First-principles data

brownmillerite Sr2ScGaO5
functional: DFT-r2SCAN
remark: signs depend on the cell's orientation
piezoelectric stress coefficient e15: -0.43 C/m²
piezoelectric stress coefficient e24: -0.12 C/m²
piezoelectric stress coefficient e31: -0.91 C/m²
piezoelectric stress coefficient e32: -0.46 C/m²
piezoelectric stress coefficient e33: 0.29 C/m²

orthorhombic CdSb2 [No. 33]
functional: r²SCAN+rVV10 and r²SCAN
remark: signs depend on the cell's orientation
piezoelectric stress coefficient e15: 0.00 C/m²
piezoelectric stress coefficient e24: -0.04 C/m²
piezoelectric stress coefficient e31: -0.03 C/m²
piezoelectric stress coefficient e32: -0.10 C/m²
piezoelectric stress coefficient e33: 0.04 C/m²

triclinic SrAsO3 [No. 1]
functional: DFT-r2SCAN
remark: signs depend on the cell's orientation
piezoelectric stress coefficient e21: -0.05 C/m²
piezoelectric stress coefficient e22: 0.41 C/m²
piezoelectric stress coefficient e23: -0.23 C/m²
piezoelectric stress coefficient e24: -0.06 C/m²
piezoelectric stress coefficient e25: 0.05 C/m²
piezoelectric stress coefficient e26: 0.03 C/m²

stannite-type CuZn2InS4
functional: DFT-r2SCAN
remark: signs depend on the cell's orientation
piezoelectric stress coefficient e14: 0.15 C/m²
piezoelectric stress coefficient e36: 0.23 C/m²

orthorhombic TbBS3 [No. 33]
functional: DFT-r2SCAN
remark: signs depend on the cell's orientation
piezoelectric stress coefficient e15: -0.31 C/m²
piezoelectric stress coefficient e24: -0.14 C/m²
piezoelectric stress coefficient e31: -0.16 C/m²
piezoelectric stress coefficient e32: -0.20 C/m²
piezoelectric stress coefficient e33: -0.11 C/m²

WO2(TeO3) [Cc]
functional: DFT-r2SCAN
remark: signs depend on the cell's orientation
piezoelectric stress coefficient e31: 1.32 C/m²
piezoelectric stress coefficient e32: 0.00 C/m²
piezoelectric stress coefficient e33: 2.91 C/m²
piezoelectric stress coefficient e35: 0.26 C/m²

triclinic CrTiO3 [No. 1]
functional: r²SCAN+U and HSE06
remark: signs depend on the cell's orientation
piezoelectric stress coefficient e11: -0.66 C/m²
piezoelectric stress coefficient e12: -0.41 C/m²
piezoelectric stress coefficient e13: 0.08 C/m²
piezoelectric stress coefficient e14: -0.64 C/m²
piezoelectric stress coefficient e15: 0.05 C/m²
piezoelectric stress coefficient e16: -0.06 C/m²

orthorhombic Pb15TiO17 [No. 25]
functional: r²SCAN+rVV10 and r²SCAN
remark: signs depend on the cell's orientation
piezoelectric stress coefficient e15: 0.23 C/m²
piezoelectric stress coefficient e24: 0.15 C/m²
piezoelectric stress coefficient e31: 0.15 C/m²
piezoelectric stress coefficient e32: 0.08 C/m²
piezoelectric stress coefficient e33: 0.20 C/m²

half-Heusler TiIrSb [F-43m]
functional: DFT-r2SCAN
remark: signs depend on the cell's orientation
piezoelectric stress coefficient e14: -0.97 C/m²

trigonal BaRhSbO6 [No. 149]
functional: r²SCAN and HSE06
remark: signs depend on the cell's orientation
piezoelectric stress coefficient e14: 0.02 C/m²
piezoelectric stress coefficient e22: -0.23 C/m²

wurtzite lithium chloride
functional: DFT-r2SCAN
remark: signs depend on the cell's orientation
piezoelectric stress coefficient e15: -0.13 C/m²
piezoelectric stress coefficient e31: -0.18 C/m²
piezoelectric stress coefficient e33: 0.38 C/m²

monoclinic MgHgS2 [No. 8]
functional: DFT-r2SCAN
remark: signs depend on the cell's orientation
piezoelectric stress coefficient e31: -0.16 C/m²
piezoelectric stress coefficient e32: 0.39 C/m²
piezoelectric stress coefficient e33: -0.21 C/m²
piezoelectric stress coefficient e35: 0.25 C/m²

moissanite-6H (silicon carbide)
functional: DFT-r2SCAN
remark: signs depend on the cell's orientation
piezoelectric stress coefficient e15: -0.02 C/m²
piezoelectric stress coefficient e31: 0.01 C/m²
piezoelectric stress coefficient e33: -0.05 C/m²
expt.: piezoelectric coefficient e15 = 0.08 C/m² (6H, 300 K), piezoelectric coefficient e33 = 0.2 C/m² (6H, 300 K)

defect chalcopyrite magnesium gallium selenide
functional: r²SCAN+rVV10 and r²SCAN
remark: signs depend on the cell's orientation
piezoelectric stress coefficient e14: 0.13 C/m²
piezoelectric stress coefficient e15: -0.01 C/m²
piezoelectric stress coefficient e31: -0.02 C/m²
piezoelectric stress coefficient e36: 0.19 C/m²

rhombohedral HgGa4P4Se [No. 160]
functional: DFT-r2SCAN
remark: signs depend on the cell's orientation
piezoelectric stress coefficient e15: 0.37 C/m²
piezoelectric stress coefficient e22: 0.11 C/m²
piezoelectric stress coefficient e31: 0.06 C/m²
piezoelectric stress coefficient e33: 0.07 C/m²

rhombohedral SiP2S6 [No. 146]
functional: r²SCAN+rVV10 and r²SCAN
remark: signs depend on the cell's orientation
piezoelectric stress coefficient e11: 0.01 C/m²
piezoelectric stress coefficient e14: -0.01 C/m²
piezoelectric stress coefficient e15: 0.03 C/m²
piezoelectric stress coefficient e22: -0.26 C/m²
piezoelectric stress coefficient e31: -0.02 C/m²
piezoelectric stress coefficient e33: 0.04 C/m²

tetragonal Li2SrGeS4 [No. 121]
functional: DFT-r2SCAN
remark: signs depend on the cell's orientation
piezoelectric stress coefficient e14: -0.05 C/m²
piezoelectric stress coefficient e36: -0.46 C/m²

tetragonal InCrSbO6 [No. 102]
functional: r²SCAN+U and HSE06
remark: signs depend on the cell's orientation
piezoelectric stress coefficient e15: 0.61 C/m²
piezoelectric stress coefficient e31: 0.10 C/m²
piezoelectric stress coefficient e33: -0.20 C/m²

orthorhombic RbOH·H2O [No. 36]
functional: DFT-r2SCAN
remark: signs depend on the cell's orientation
piezoelectric stress coefficient e15: -0.04 C/m²
piezoelectric stress coefficient e24: -0.04 C/m²
piezoelectric stress coefficient e31: 0.20 C/m²
piezoelectric stress coefficient e32: 0.08 C/m²
piezoelectric stress coefficient e33: -0.18 C/m²

rhombohedral HgCdS2 [No. 160]
functional: r²SCAN+rVV10 and r²SCAN
remark: signs depend on the cell's orientation
piezoelectric stress coefficient e15: -0.30 C/m²
piezoelectric stress coefficient e22: -0.46 C/m²
piezoelectric stress coefficient e31: -0.26 C/m²
piezoelectric stress coefficient e33: 0.54 C/m²

Sr4LaO(BO3)3 [Cm]
functional: DFT-r2SCAN
remark: signs depend on the cell's orientation
piezoelectric stress coefficient e31: 0.21 C/m²
piezoelectric stress coefficient e32: 0.39 C/m²
piezoelectric stress coefficient e33: -0.13 C/m²
piezoelectric stress coefficient e35: -0.14 C/m²

γ-CaP2O6 [Cc]
functional: DFT-r2SCAN
remark: signs depend on the cell's orientation
piezoelectric stress coefficient e31: -0.11 C/m²
piezoelectric stress coefficient e32: 0.18 C/m²
piezoelectric stress coefficient e33: 0.03 C/m²
piezoelectric stress coefficient e35: 0.07 C/m²

monoclinic TaIrSe4 [No. 8]
functional: r²SCAN+rVV10 and r²SCAN
remark: signs depend on the cell's orientation
piezoelectric stress coefficient e31: 0.04 C/m²
piezoelectric stress coefficient e32: 0.01 C/m²
piezoelectric stress coefficient e33: -0.23 C/m²
piezoelectric stress coefficient e35: 0.11 C/m²

orthorhombic CdBeSe2 [No. 31]
functional: DFT-r2SCAN
remark: signs depend on the cell's orientation
piezoelectric stress coefficient e15: 0.01 C/m²
piezoelectric stress coefficient e24: 0.13 C/m²
piezoelectric stress coefficient e31: -0.04 C/m²
piezoelectric stress coefficient e32: -0.02 C/m²
piezoelectric stress coefficient e33: -0.11 C/m²

BiB2O4(OH) [P31]
functional: DFT-r2SCAN
remark: signs depend on the cell's orientation
piezoelectric stress coefficient e11: -0.27 C/m²
piezoelectric stress coefficient e14: 0.44 C/m²
piezoelectric stress coefficient e15: -0.84 C/m²
piezoelectric stress coefficient e22: -0.22 C/m²
piezoelectric stress coefficient e31: -1.47 C/m²
piezoelectric stress coefficient e33: -2.72 C/m²

monoclinic Sr4BiO7 [No. 4]
functional: r²SCAN and HSE06
remark: signs depend on the cell's orientation
piezoelectric stress coefficient e14: -0.10 C/m²
piezoelectric stress coefficient e16: 0.17 C/m²
piezoelectric stress coefficient e21: -0.24 C/m²
piezoelectric stress coefficient e22: -0.24 C/m²
piezoelectric stress coefficient e23: -0.09 C/m²
piezoelectric stress coefficient e25: 0.02 C/m²

rhombohedral InAlAs2 [No. 160]
functional: r²SCAN+rVV10 and r²SCAN
remark: signs depend on the cell's orientation
piezoelectric stress coefficient e15: 0.04 C/m²
piezoelectric stress coefficient e22: 0.04 C/m²
piezoelectric stress coefficient e31: 0.01 C/m²
piezoelectric stress coefficient e33: -0.01 C/m²

tetragonal cadmium indium selenide [No. 121]
functional: r²SCAN+rVV10 and r²SCAN
remark: signs depend on the cell's orientation
piezoelectric stress coefficient e14: -0.24 C/m²
piezoelectric stress coefficient e36: -0.27 C/m²

Ca4TbO(BO3)3 [Cm]
functional: DFT-r2SCAN
remark: signs depend on the cell's orientation
piezoelectric stress coefficient e31: 0.39 C/m²
piezoelectric stress coefficient e32: 0.53 C/m²
piezoelectric stress coefficient e33: -0.16 C/m²
piezoelectric stress coefficient e35: -0.09 C/m²

fresnoite-type Ba2VSi2O8
functional: r²SCAN+U and HSE06
remark: signs depend on the cell's orientation
piezoelectric stress coefficient e15: 0.71 C/m²
piezoelectric stress coefficient e31: 0.15 C/m²
piezoelectric stress coefficient e33: 0.71 C/m²

triclinic MnAl2SeS3 [No. 1]
functional: r²SCAN and HSE06
remark: signs depend on the cell's orientation
piezoelectric stress coefficient e31: -0.02 C/m²
piezoelectric stress coefficient e32: 0.07 C/m²
piezoelectric stress coefficient e33: -0.02 C/m²
piezoelectric stress coefficient e34: 0.00 C/m²
piezoelectric stress coefficient e35: -0.02 C/m²
piezoelectric stress coefficient e36: 0.20 C/m²

tetragonal ZnRuTaO6 [No. 102]
functional: r²SCAN and HSE06
remark: signs depend on the cell's orientation
piezoelectric stress coefficient e15: 0.50 C/m²
piezoelectric stress coefficient e31: 0.76 C/m²
piezoelectric stress coefficient e33: -0.42 C/m²